{"formula": "cubic AgYCs2Cl6", "sg": "#225", "case": "Cu_Ag, on 1 of 4 sublattice sites", "xc": "PET-OMAD-S (machine-learned potential)", "substitution energy E_sub [eV]": 0.31}